Calculated properties

compound, symmetry, system, method, remark, result
cubic Pt₃Cd, Pm3̄m, -, HSE, -, volume 15.9 A^3/atom
pyrochlore Y2Hf2O7, Fd-3m, -, r2SCAN+D3(BJ), -, enthalpy of formation -3.88 eV atom⁻¹
tetragonal MgZrZn, P4/nmm, -, HSE, -, density of electronic states g(E) within roughly 0.4 eV on either side of the Fermi level 0.465 states/eV per atom
Mg2Zn3O5, I-4m2, -1% biaxial strain in the (001) plane, GGA-PBEsol, -, volume 11.8 A^3/atom
trigonal TiSnPtSe₆, P312, -, vdW-DF2, -, enthalpy of formation -0.52 eV atom⁻¹
orthorhombic BaPdSb₂, Cmcm, -, PET-MAD-S 1.6 (machine-learned potential), -, lowest zone-centre optic mode frequency (negative when imaginary) 42.22 cm^-1
tetragonal SrIrAl₄Si₂, P4/mmm, -, HSE, -, calculated energy gap 0.00 eV
tetragonal ordered Cd₀.₇₅Zn₀.₂₅Te, I4̄2m, -, Stillinger-Weber (force field), -, lowest zone-centre optic mode frequency (negative when imaginary) 77.08 cm^-1
monoclinic ScAlO₃ (scandium orthoaluminate), P2₁/m, -, AM05, -, mean clamped-ion dielectric constant 3.544; directionally averaged long-wavelength refractive index 1.883
Sr2GeTe2F2, P-4m2, -, PBEsol+SOC, -, effective mass of electrons 0.26 m_0
La7Zn, Fm-3m, -, SevenNet-0 (machine-learned potential), -, incompressibility 27 GPa
trigonal NaAgLiRhH₆, P3m1, -, r2SCAN+D3(BJ)-ATM, -, effective mass of electrons 0.53 m_0
orthorhombic V₄WFe, Cmmm, -, r²SCAN, -, lowest zone-centre optic mode frequency (negative when imaginary) 179.0 cm^-1
monoclinic Lu₂B₂O₄SeS, Cm, -, r²SCAN, doubtful, harmonic mean of the directional hole effective masses 0.739 m_0
orthorhombic ZrRhPdCu, Pmmm, -, r²SCAN, -, dimensionless electron–phonon coupling λ_el-ph 0.111; conduction-electron mean free path at room temperature 30.05 nm
Ta2MoN3, R32, -, r2SCAN-L, -, volume 10.7 A^3/atom